DFT results

## gaseous Se(CF3), name: (trifluoromethyl)selenium
binary-encounter-Bethe (BEB) theory on Hartree-Fock orbitals with an ωB97M-V threshold results
remark: not checked against measurements
electron-impact total ionization cross section (TICS) at 12 eV: 0.246 Å²
electron-impact total ionization cross section (TICS) at 15 eV: 0.874 Å²
electron-impact total ionization cross section (TICS) at 20 eV: 1.96 Å²
electron-impact total ionization cross section (TICS) at 30 eV: 4.17 Å²
electron-impact total ionization cross section (TICS) at 50 eV: 6.46 Å²
electron-impact total ionization cross section (TICS) at 70 eV: 7.27 Å²

## single Br-for-Si substitution in the terminating Si plane of IrSi(011), cell edges b₀ < a₀ < c₀, Br sits off the site in the optimized structure
BEEF-vdW on rescaled rev-vdW-DF2 geometries results
remark: the same calculation in rev-vdW-DF2 missed its lab check on pure metals
substitution energy of Br for Si (Br referenced to gas-phase HBr minus ½ H2, Si to solid Si): 0.89 eV